First-principles data

formula & symmetry & system & functional & remark & result \\
\hline
CdIn4P4Se & R3m & - & HSE & - & lowest zone-centre optic mode frequency (negative when imaginary) 34.35 cm-1 \\
ordered SnS0.375Se0.125Te0.5 & R-3m, #166 & - & r2SCANh & doubtful: the run may have ended in a false, metastable or unconverged electronic or spin state & theoretical E_g^dir 0.270 eV \\
Cs3RbNa2P2 & P3m1 & - & SG4 & - & lowest zone-centre optic mode frequency (negative when imaginary) 25.24 cm-1 \\
Pt6AuSb & Fm-3m, #225 & - & PET-OMat-S (machine-learned potential) & - & longitudinal wave velocity of the polycrystalline aggregate 3.504 km/s; v_t (polycrystal) 1.189 km/s; Debye temperature (elastic) 158.2 K \\
KTlH2I4 & I422, #97 & - & PET-MAD-S 1.6 (machine-learned potential) & - & formation energy from the elements -0.74 eV/atom \\
Hf3Al2B4 & R32, #155 & - & r²SCAN & - & DOS near E_F (about ±0.4 eV) 0.127 states/eV per atom; frequency of the highest optical mode at Γ in the computed cell 748.0 cm-1 \\
ordered CdSn0.5Ge0.5P2 & I-4, #82 & (100) in-plane biaxial strain of +1.2% & OFR2 & - & strain energy per atom 1.925 meV/atom; mean biaxial stress (tension positive) 1.087 GPa \\
Mg2Ga & P6_3/mmc, #194 & - & HSE & - & DOS near E_F (about ±0.2 eV) 0.348 states/eV per atom \\